First-principles data

Cu₃PTe₄ (Pmn2₁, #31) | r2SCAN+rVV10 | field gradient Vzz (P) 0.26 ×10²¹ V/m² | field gradient's asymmetry (P) 0.93
GaAg₂PdY₄ (R-3m, #166) | DFT (r2SCAN) | field gradient Vzz (Ag) -0.46 ×10²¹ V/m² | field gradient's asymmetry (Ag) 0.00 | field gradient Vzz (Ga) -1.44 ×10²¹ V/m² | field gradient's asymmetry (Ga) 0.00 | quadrupole coupling size (Ga) 5.95 MHz | highest NQR line (Ga) 2.98 MHz
Bi₂Eu₂Sr₂O (I4/mmm, #139) | r2SCAN+rVV10 | field gradient Vzz (Sr) -0.47 ×10²¹ V/m² | field gradient's asymmetry (Sr) 0.00 | quadrupole coupling size (Sr) 3.44 MHz | highest NQR line (Sr) 0.574 MHz | field gradient Vzz (Eu) -22.3 ×10²¹ V/m² | field gradient's asymmetry (Eu) 0.18
YNi5Sn2 (Immm) | DFT (r2SCAN) | field gradient Vzz (Y) 8.76 ×10²¹ V/m² | field gradient's asymmetry (Y) 0.25 | field gradient Vzz (Sn) -11.2 ×10²¹ V/m² | field gradient's asymmetry (Sn) 0.59
Zn₃Pd₄Ti (Pmma, #51) | DFT (r2SCAN) | field gradient Vzz (Ti) -1.43 ×10²¹ V/m² | field gradient's asymmetry (Ti) 0.76 | quadrupole coupling size (Ti) 8.51 MHz | highest NQR line (Ti) 1.71 MHz
CoTaTi (Fmmm, #69) | DFT (r2SCAN) | field gradient Vzz (Ti) 3.08 ×10²¹ V/m² | field gradient's asymmetry (Ti) 0.83 | quadrupole coupling size (Ti) 18.4 MHz | highest NQR line (Ti) 3.65 MHz | field gradient Vzz (Ta) 19.9 ×10²¹ V/m² | field gradient's asymmetry (Ta) 0.26
SrMgBr4 (P2/m) | r2SCAN+rVV10 | field gradient Vzz (Sr) -4.12 ×10²¹ V/m² | field gradient's asymmetry (Sr) 0.40 | quadrupole coupling size (Sr) 30.4 MHz | highest NQR line (Sr) 5.00 MHz | field gradient Vzz (Mg) 0.40 ×10²¹ V/m² | field gradient's asymmetry (Mg) 0.11
Au₆PtMn (C2/m, #12) | DFT (r2SCAN) | field gradient Vzz (Mn) 0.56 ×10²¹ V/m² | field gradient's asymmetry (Mn) 0.70 | quadrupole coupling size (Mn) 4.44 MHz | highest NQR line (Mn) 1.24 MHz